DFT results

formula, space group, theory, remark, result
ordered Ga0.5Al1.5O3, "Pm, #6", GGA-PBEsol, -, formation energy -2.69 eV per atom
HfN, "P63mc, #186", WC, doubtful: it includes the strain energy of another functional's geometry, energy relative to the P63/mmc structure 471.0 meV/atom